First-principles data

We ran r2SCAN+U on the rubidium yttrium plutonium oxide Rb$_4$YPu$_3$O$_{12}$ in Immm and found that its mean Bader basin volume (Rb) is 22.1 Å³, its mean Bader basin volume (Y) is 12.9 Å³, its mean Bader basin volume (Pu) is 14.2 Å³ and its mean Bader basin volume (O) is 14.6 Å³. When the barium gadolinium protactinium oxide Ba$_2$GdPaO$_6$ in Fm$\bar{3}$m is calculated with r2SCAN, the mean Bader basin volume (Ba) is 25.5 Å³, the mean Bader basin volume (Gd) is 13.9 Å³, the mean Bader basin volume (Pa) is 15.1 Å³ and the mean Bader basin volume (O) is 15.7 Å³.